crystal & space group & functional & remark & density of states within about 0.4 eV of the Fermi level [states/eV per atom] \\
\hline
dhcp elemental silver & - & PBE+D3(BJ) & doubtful & 0.270 \\
WMoN2 & P3m1, trigonal & DFT (LDA) & - & 0.397 \\